Simulation summary

We ran PBEsol on TaVO5 in P21/m and found that its shortest interatomic distance d_min is 1.595 angstrom.
When SnSi3CGe3 in Cm is calculated with PBEsol, the shortest interatomic distance d_min is 1.899 angstrom.
We ran PBE on β-Y2Si2O7 and found that its shortest interatomic distance d_min is 1.636 angstrom.
When monoclinic CuF2 in P21/c is calculated with PBE, the shortest interatomic distance d_min is 1.926 angstrom.
We ran PBEsol on InSn in C2/m and found that its shortest interatomic distance d_min is 3.287 angstrom.
When Nb5Se2S2 in C2/m is calculated with PBEsol, the shortest interatomic distance d_min is 2.458 angstrom.
We ran PBE on NaLaGa8 in C2/m and found that its shortest interatomic distance d_min is 2.520 angstrom.
We ran PBE on W2MoGe3Si3 in Cm and found that its shortest interatomic distance d_min is 2.579 angstrom.